First-principles data

Crystal, Symmetry, Case, Method, Remark, Result
a-Al2O3 (7.2 OH/nm²), -, "surface O atom (bonded to 3 Al; accepting an H bond from O; 2.9 Å below the adsorbate-free surface's top heavy atom) beside intact adsorbed SiH2I2, surface concentration Γ = 0.90 nm⁻²", HSE06 ΔSCF on r2SCAN+rVV10 geometries, "its lab check passed, but had no case like this; one small patch, and a learned potential made the glass; the surface is metastable, as it has a lower form; partly dissociated, with a bond stretched by over 18%; a bond of the surface opens", BE(O 1s) relative to E_vac of the surface prior to adsorption (single-line experimental calibration) 536.04 eV; E_B(O 1s) − E_B(substrate O 1s) 0.05 eV
amorphous oxide of In and Ga in the atomic ratio 1:2, -, "O atom (bonded to 2 In and 1 Ga; 2.03 Å from the defect) at an O vacancy (charge 0; the missing O was bonded to 4 In; nearest metals In at 1.9 Å, In at 2.1 Å, In at 2.2 Å, Ga at 3.3 Å and In at 3.6 Å)", r²SCAN, not checked against measurements; a learned potential made the glass; with the core hole its sign may differ, "initial-state chemical shift of the O 1s binding energy from its mean in the defect-free film -0.21 eV; O 1s binding energy shift in the initial-state approximation, relative to the same atom without the defect 0.17 eV"
an O vacancy with added Cl near the interface of amorphous HfO2 on amorphous In2O3, -, 1.0 Å into the amorphous HfO2 from interface 1, HSE06, one site in one model; not checked against measurements, "energy released on binding a free Cl atom, with the defect in charge state +1 both before and after 3.91 eV"
"fluorinated wz-ZnO(10-10), 11.9 F nm⁻²", -, "ligand transfer F* + AlCl(CH3)2 → CH3* + AlFCl(CH3), which hands CH3 to a top Zn atom (originally bonded to 4 F and 1 O), 1.34 nm² surface cell", r2SCAN+rVV10, "the surface is metastable, as it has a lower form", "d_C-Zn (new bond, product) 1.95 Å"
a-HfO2 (6.7 OH/nm²), -, "reaction O-H* + PH2(tBu) → O-PH(tBu)* + H2 (PH2(tBu) = (tert-butyl)phosphine), 1.19 nm² supercell", HSE06-D3(BJ)//r2SCAN+rVV10, not checked against measurements; one patch of a glass that a learned potential made; other bonds change too; the gaseous product is hardly bound there, E(adsorbed products) − E(separated reactants) 0.56 eV
monoclinic ZrO2, -, "vacant O site next to substitutional Cl on the O site, charge -2, spin 1/2, on the O site with 4 Zr at a mean 2.21 Å and the O site with 3 Zr at a mean 2.09 Å, about C1 symmetry, nucleus: Zr with 6 O at 2.06 to 2.26 Å, 3.47 Å from the atom with the most spin", DD-PBE0 on HSE06 geometries, "hardly checked against measurements for such a metal; much of the isotropic part may be the PAW potential's error; the isotropic part is numerically unsure by about 3 MHz; the orbital term is left out, and may be large; the isotropic part lacks core polarization", a_iso(⁹¹Zr) -12.3 MHz
"t-Hf0.5Zr0.5O2 (112) slab in vacuum (P42/nmc, 8 cation layers)", -, "indices based on a 3.6 × 3.6 × 5.2 Å unit cell, alternating Hf/Zr layers, 3 substitution(s) of 2 F for one O per 37 Å² on each side", r2SCAN+rVV10, "not checked against measurements; the film left that phase as it relaxed, and what it became depends on the search", average bond length d of surface F atoms with 1 cation neighbor 1.88 Å; average atoms-in-molecules (AIM) charge per surface F atom bonded to 1 cation -0.65 e; mean bond length of surface fluorine with 2 cation neighbours 2.15 Å; mean Bader charge of 2-coordinate fluorine at the surface -0.76 e; mean bond length of surface fluorine with 3 cation neighbours 2.29 Å; mean Bader charge of 3-coordinate fluorine at the surface -0.77 e
Al-substituted 3C-SiC (F-43m) at a doping level of 1.5×10²¹ atoms/cm³ (3.12% of Si lattice positions), -, "neutral dopants in a periodic supercell, undoped r2SCAN lattice parameters, without SOC", HSE06 on r2SCAN geometries, not checked against measurements, "band velocity renormalization v/v_undoped at the Fermi surface (corrected for Brillouin-zone folding) 0.96; Bloch spectral weight of the unfolded band at the Fermi level E_F 87 %; Al-projected weight of the band at E_F 2.8 %; site-projected band weight at the Fermi surface (replaced atom, before doping) 0.9 %"
Cu, No. 225, "F_Cu + H_i defect complex, supercell size: 108 sites", PBEsol on rescaled r2SCAN geometries, not checked against measurements, binding energy of the lowest-energy configuration found (positive = attractive) 0.241 eV
a-InGaZnO (In:Ga:Zn = 2:1:2), -, "O atom (bonded to 1 In and 2 Zn; 2.69 Å from the defect) at interstitial H (charge -1; as a hydroxyl; nearest metals Zn at 2.6 Å, In at 2.7 Å, In at 2.7 Å, Zn at 2.9 Å and In at 2.9 Å)", r²SCAN, "not checked against measurements; a learned potential made the glass; it may ionize in a larger cell; metals trap two of the electrons, and in HSE06 such forms are almost never as stable as charge +1; without the cell's charged background, about 0.2 eV higher per unit of positive charge; with the core hole its sign may differ", "initial-state chemical shift of the O 1s binding energy from its mean in the defect-free film -0.11 eV; O 1s binding energy shift in the initial-state approximation, relative to the same atom without the defect 0.02 eV"
bare C54 TiSi2(001) surface, -, "reaction MoCl5 → MoCl4* + Cl* at a full inhibitor layer of acetic acid (bound by AcOH → C2H3O2* + H*; 3.2 per nm²), supercell area 1.57 nm², p_gas = 10 Pa", transition-state theory on optB88-vdW//r2SCAN+rVV10, not checked against measurements; an unconfirmed saddle; other bonds change too; the slab has a lower form; with estimated vibrations, "decadic logarithm of the reverse reaction rate constant, k in s⁻¹, at 400 °C 0.4"
CHCCC(ads) → CCC(ads) + CH(ads) on Al-terminated theta-CuAl2(001), -, -, rev-vdW-DF2, not checked against measurements; the surface itself rearranges, ΔE of reaction with adsorbates at infinite separation 0.15 eV
splitting of surface-bound MoO2Br2 into adsorbed MoO2Br and one bromine adatom on the silicon-terminated (112) face of tetragonal MoSi2 precovered with 12.1 oxygen atoms per square nanometer, -, surface cell area 1.24 nm², r2SCAN+rVV10//rev-vdW-DF2, "the same calculation in rev-vdW-DF2 missed its lab check on clean surfaces' barriers; the surface itself rearranges; the layer rearranges into a higher form than its reference, and a lower one may exist; it may split as it lands; the layer has a lower arrangement that the search missed; may include a further rebuilding of the surface", forward activation barrier from the adsorbed reactant 1.99 eV
gas-phase electron-impact dissociative ionization InCl2I + e⁻ → I⁺ + InCl2 + 2e⁻, -, -, PBE0-D3(BJ)//ωB97X-D3(BJ), not checked against measurements, 0 K thermochemical limit for the reaction 12.96 eV
the gas-phase oxidative addition Rh(acac)(CO) + SiH4 → RhH(SiH3)(acac)(CO), -, acac: acetylacetonate, ωB97X-D3(BJ), -, first reactant's Hirshfeld charge on rhodium 0.26 e; second reactant's reacting Si–H bond length 1.48 Å; second-reactant Mayer bond order for the Si–H bond that undergoes reaction 0.96; Hirshfeld charge on Si in the second reactant 0.29 e
anatase TiO2:Hf (1 Hf_Ti per 16 f.u.), -, at zero stress, HSE06 on r2SCAN+rVV10 geometries, the same calculation in r2SCAN+rVV10 missed its lab check; these methods wrongly put other TiO2 phases below rutile, ΔE vs. rutile -93.7 meV per formula unit